At the r2SCAN+rVV10 level, Ti2CO2 (space group R-3m) shows a net magnetic moment of 0.0 μB per atom.